With PBEsol on HSE06 geometries, we obtain for the P–Cl complex (P$_\text{Si}$–Cl$_\text{C}$) in 4H-SiC (4H polytype, charge -1, spin 1/2, on the hexagonal site of C and the quasi-cubic site of Si, about C1 symmetry, nucleus: Cl with 2 Si at 2.11 to 2.41 Å, part of the defect, 2.41 Å from the atom with the most spin) (remark: the isotropic part lacks core polarization; in a test radical the isotropic part was over 25% off the all-electron value) an a$_{iso}$(³⁵Cl) of 24.1 MHz and an axial part b of the chlorine-35 hyperfine interaction (where A∥ = a + 2b) of 2.85 MHz. Calculations on the Mg–Cl complex (Mg$_\text{Al}$–Cl$_\text{O}$) in alpha-Al$_{2}$O$_{3}$ (charge +1, spin 1/2, about C1 symmetry, nucleus: Cl with 3 Al at 2.13 to 2.26 Å and 1 Mg at 2.32 Å, part of the defect, 2.75 Å from the atom with the most spin) with HSE06 hybrid DFT (remark: this charge is never the stable one; the isotropic part lacks core polarization; in a test radical the isotropic part was over 25% off the all-electron value) yield an a$_{iso}$(³⁵Cl) of -0.12 MHz and an axial part b of the chlorine-35 hyperfine interaction (where A∥ = a + 2b) of 1.74 MHz.